* KNa4I5 (Immm), (100) surface, 4.6 Å film: HSE surface energy per unit area 0.2 J m⁻²
* Ti3AsSe3 (P63/m), (11-20) surface, 9.8 Å film: rMS-RPBEl (remark: doubtful: it includes the strain energy of another functional's geometry) surface energy per unit area 0.9 J m⁻²
* magnesium lanthanum indium silicide Mg₂LaInSi (I4mm, #107), (1 0 0)-oriented surface, 4.4 Å thin film: r²SCAN surface energy per unit area 1.0 J m⁻²
* Ba₂HfS₂Se₂ (I4/mmm, #139), (1 0 0)-oriented surface, 4.9 Å thin film: r²SCAN surface energy per unit area 0.5 J m⁻²